Computed values

an O vacancy decorated with 2 H near the interface of Al2O3 on an As-terminated GaAs(001) substrate (1.8 Å into the amorphous Al2O3 from interface 1, the upper As-terminated (001) face of GaAs against Al2O3) was studied in TASK (remark: one site in one model; shallow levels aren't counted), where its q (E_VBM ≤ E_F ≤ E_CBM, GaAs) equals 0.00 e.

Within r2SCAN meta-GGA, Li_{i} diffusion in NbC (Fm-3m) (remark: not checked against measurements) is found to have a migration energy for three-dimensional diffusion of 1.65 eV and a solution energy at the highest saddle point, relative to bulk Li of 5.44 eV.

Zn-site Mg in wurtzite ZnO (P6_3mc) (neutral) was studied in r²SCAN + T-matrix (remark: not checked against measurements), where its frequency of the lowest phonon-scattering resonance, sharp or broad, determined from scattering phase shifts equals 5.4 THz.

Within HSE06 hybrid DFT, a substitutional Pt dopant paired with a substitutional S dopant in diamond cubic Si (charge 0, spin 1, about C3v symmetry) (remark: the ground state is unsure; sensitive to the k-mesh) is found to have a spin population summed over all Pt atoms of 0.50 electrons, a spin population summed over all S atoms of 0.05 electrons and a spin population summed over all Si atoms of 1.46 electrons.

[Ru(C3H4N2)2(H2O)4]3+ = [Ru(C3H4N2)2(OH)(H2O)3]2+ + H+ (aqueous) (ligand, in any protonation state: pyrazole) was studied in ωB97M-V/SMD//B3LYP-D4 with 12 explicit outer waters (remark: this method missed its lab check; the method's mean absolute error on like measurements is 1.6 log units), where its −log₁₀ K_a (T = 25 °C) equals 0.5 and its ΔG°_rxn(25 °C) equals 3.1 kJ mol⁻¹.

Within r²SCAN ΔSCF on r²SCAN+rVV10 geometries, a C atom (bonded to 3 H and C; 0.5 Å above the adsorbate-free surface's top heavy atom) of intact adsorbed AlEt3 on amorphous HfO2 with 6.7 F per nm² (coverage 0.84 per nm²) (remark: not checked against measurements; one small patch, and a learned potential made the glass; the surface is metastable, as it has a lower form) is found to have a C 1s CLS (zero at C attached to 3 H and C in gas-phase AlEt3) of -0.96 eV, a ground-state (initial-state) contribution to the C 1s CLS relative to C bonded to 3 H and C in gas-phase AlEt3 of 0.04 eV and a final-state (screening) contribution to the C 1s binding-energy shift relative to C bonded to 3 H and C in gaseous AlEt3 of -1.00 eV.

Within HSE06-D3(BJ)//r²SCAN+rVV10, the etch step HF(g) → F (on 1 Zr) + H (on 1 O) (HF splitting its H-F bond, starting over Zr and O) on hydroxylated monoclinic ZrO2(-111), with 2.3 terminal OH, 2.3 bridging OH and 2.3 H2O per nm² (1.33 nm² cell) (remark: not checked against measurements) is found to have an adsorption energy E_ads before reaction (negative = exothermic) of -0.77 eV, an energy of reaction (infinitely separated reactants to product) of -1.59 eV and an energy of the same dissociation from the separated reactants to its lowest product found, which may be bonded otherwise than in the equation of -1.65 eV.

Within ωB97M-V/SMD//B3LYP-D4, the aqueous cleavage of the Sn-O bond of SnF3-OSi(OH)3 (a cluster model of a silicate of Sn) by water (3 further explicit waters, in pure water, hydrolysis) (remark: this method missed its lab check; the metal has fewer neighbors than in many solids, so may react far more easily than its film; the metal may hold too few waters; ωB97M-V's barriers on metals are below measured ones; forms with a further bridge, which can be much lower, were left out) is found to have a gas-phase electronic contribution to the activation free energy at 25 °C of 27.9 kJ mol⁻¹, a continuum solvation component of the Gibbs free energy barrier at 25 °C of 33.8 kJ mol⁻¹, a zero-point vibrational energy (ZPVE) contribution to the Gibbs energy of activation at 25 °C of -1.0 kJ mol⁻¹, a thermal contribution to the activation enthalpy (excluding zero-point energy) at 25 °C of 0.1 kJ mol⁻¹ and a −TΔS contribution to ΔG‡ at 25 °C of 0.5 kJ mol⁻¹.

Within HSE06 ΔSCF on r²SCAN geometries, Mg on Al's site next to N on O's site in α-Al2O3 (R-3c) (charge +2, atom: Mg with 5 O at 1.87 to 2.13 Å and 1 N at 2.13 Å, part of the defect) (remark: such values missed their lab check, which had only other elements; the frozen core may make Mg's shifts 10 to 20% too large) is found to have a Mg 2p XPS chemical shift vs. Mg on the Al site (q = -1) of 1.81 eV.

Within r²SCAN-D4//ωB97X-D3(BJ), the product complex of the gas-phase ligand exchange Sb(N(CH3)2)3 + Al(CH3)3 → Sb(N(CH3)2)2(CH3) + Al(N(CH3)2)(CH3)2 (singlet) (remark: not checked against measurements) is found to have a ΔH_298 with respect to the isolated reactants of -195.4 kJ mol⁻¹.

A C atom (in CH3; bonded to 3 H, and to 3 Mo of the surface) of reacted ZnMe2 (split into CH3Zn (on Mo) and CH3 (on Mo)) on clean Mo(110) (coverage 0.89 per nm²) was studied in r²SCAN+rVV10 (remark: other products may be lower), where its minimum bond distance r_min(C–H) equals 1.11 Å, its maximum bond distance r_max(C–H) equals 1.12 Å, its minimum C–Mo bond distance to the substrate equals 2.28 Å, its maximum bond length r_max(C–Mo_surf) equals 2.43 Å and its height h above the top non-H atom of the adsorbate-free slab equals 1.8 Å.

Al on Si's site next to interstitial Cu in α-quartz SiO2 (P3221) (in its lowest form at each charge) was studied in DD-r²SCAN (remark: not checked against measurements), where its minimum principal component of the elastic dipole tensor for q = 0 (positive = expansive) equals 2.9 eV, its median of the three elastic dipole tensor eigenvalues for the defect with charge 0 (positive when the crystal tends to expand) equals 4.2 eV and its highest principal component of the elastic dipole tensor, P_max (charge state 0, positive for expansion of the host) equals 6.6 eV.

Hf(CH3NCH2)* → Hf* + CH3NCH2* on the Si-terminated HfSi(210) surface (b < c < a setting) was studied in harmonic transition-state theory on optB88-vdW//rev-vdW-DF2 (remark: the same calculation in rev-vdW-DF2 missed its lab check on barriers; the saddle has no imaginary mode on a rigid slab), where its log10(k_1/s⁻¹), forward step, T = 200 °C equals -1.9, its log10(k_1/s⁻¹), forward step, T = 300 °C equals 0.5, its log10(k_1/s⁻¹), forward step, T = 400 °C equals 2.2 and its common logarithm of the rate constant of the back reaction in s⁻¹ per site, at 300 °C and unit coverages equals 11.1.

the reaction TiCpCl3* → Ti(cyclo[CCHCHCHCH])Cl3* + H* on Al-terminated γ-TiAl(110) precovered with 6.6 H per nm² (1.37 nm² cell) was studied in rev-vdW-DF2 (remark: this method missed its lab check on clean surfaces' barriers; the layer has a lower arrangement that the search missed; counts from the reactant's rearranged layer; the top may be too high, as its layer is in a higher form than the reactant's), where its E_a,app (from the gas-phase reactant) equals -0.47 eV.

P-site Se paired with a P vacancy in zinc-blende InP (charge +1, spin 1/2, about C1 symmetry, nucleus: P with 4 In at 2.54 to 2.57 Å, 6.46 Å from the atom with the most spin) was studied in DD-PBE0 on HSE06 geometries (remark: this charge is never the stable one; the isotropic part lacks core polarization), where its A_iso(³¹P) equals 134 MHz and its axial hyperfine parameter b of phosphorus-31 (with A∥ = a + 2b) equals 17.8 MHz.

Within HISS, Ta in an interstitial position in zinc-blende GaAs (F-43m) (net spin 2 μB at charge +1 and 1 μB at charge 0) is found to have a total mass-weighted distortion ΔQ (+1/0) of 3.62 amu^½ Å and a largest atom displacement on changing charge state, +1/0 of 0.15 Å.

Within r²SCAN on HSE06 geometries, Zn on Al's site next to interstitial H in wurtzite AlN (P63mc) (charge -1, spin 1/2, about Cs symmetry, nucleus: Al with 4 N at 1.88 to 1.91 Å and 1 H at 1.96 Å, 1.96 Å from the atom with the most spin, mean of 2 alike) (remark: this charge is never the stable one; the isotropic part lacks core polarization) is found to have an isotropic ²⁷Al HFCC of -13.0 MHz and a ²⁷Al anisotropic hyperfine constant b (A∥ = a + 2b) of 1.32 MHz.

A Zn atom (bonded to 4 O; 2.07 Å from the defect) at an O vacancy (charge +2; the missing O was bonded to 4 Zn; nearest metals Zn at 2.0 Å, Zn at 2.1 Å, Zn at 2.1 Å, Zn at 2.3 Å and Ga at 3.3 Å) in amorphous mixed oxide of indium, gallium and zinc in the atomic proportions 5:1:6 was studied in HSE06 on r²SCAN geometries (remark: such values missed their lab check; a learned potential made the glass), where its ⁶⁷Zn quadrupole coupling constant (C_Q) equals 30.1 MHz.

Hf-site Ti paired with H in an interstitial position in zircon-type HfSiO4 (charge 0, spin 1/2, about C1 symmetry, nucleus: O with 1 Si at 1.61 Å, 1 Ti at 2.09 Å and 1 Hf at 2.21 Å, 2.09 Å from the atom with the most spin) was studied in DD-PBE0 on HSE06 geometries, where its ¹⁷O A_iso equals 4.58 MHz, its axial component of the ¹⁷O hyperfine tensor, (A∥ − A_iso)/2 equals -2.26 MHz, its ¹⁷O quadrupole coupling constant equals 3.03 MHz and its net spin within the atom's Voronoi cell equals 0.021 electrons.

Within rev-vdW-DF2, a single Mg adatom on monolayer MoTe2 (remark: the same calculation in r2SCAN+rVV10 missed its lab check on metal adatoms) is found to have an adatom binding energy relative to the free atom (negative = bound) of -0.295 eV.

Ar trapped at a vacancy of Al in Ru2Al3 (I4/mmm) (the lowest of the inequivalent Al sites, Ar next to 5 Ru and 9 Al, including the vacancy's formation, Ar taken from Ar gas, removed Al referred to the pure element) was studied in RPBE on rescaled r²SCAN geometries (remark: not checked against measurements), where its energy of solution ΔE_sol (ZPE not included) equals 8.75 eV and its solution energy including r2SCAN zero-point energy equals 8.79 eV.

The band of the antisymmetric Si-C stretch of CH3 bonded to Si (mixed with the rock of CH3 bonded to Si; 2 modes per cell) at the reacting site after the step O-H* + SiMe3(NMe2) → O-SiMe3* + HNMe2 on amorphous InGaZnO4 surface model (OH coverage = 6.9 nm⁻²) (1.2 nm² cell) was studied in rev-vdW-DF2 (remark: not checked against measurements; one small patch, and a learned potential made the glass; the product may have lower forms), where its infrared intensity per cell for polarization perpendicular to the surface equals 1.7 km/mol.

an O vacancy with 2 N in place of 2 O beside it near the interface of amorphous Al2O3 on bixbyite In2O3(001) (0.0 Å into the bixbyite In2O3 from interface 1) was studied in HSE06 hybrid DFT (remark: one site in one model; involves a charge at which two N have bonded as N2 or its anion), where its M_tot (spin) for charge state +5 equals 1 μ_B and its largest atomic Hirshfeld spin population, on In, charge state +5 equals 0.42 μ_B.

the aqueous cleavage of the Si-H bond of Si(SiH3)3-H (a cluster model of silicon) by HF (no further explicit waters, etchant at 1 mol/L, direct path with no adduct) was studied in LC-ωPBE-D3(BJ)/SMD//B3LYP-D4 (remark: this method missed its lab check), where its Gibbs free energy barrier at 25 °C (largest rise from the reactants or any preceding minimum) equals 179.1 kJ mol⁻¹ and its log10(k_Eyring/s⁻¹) per bond at 25 °C with 1 mol/L etchant equals -18.6.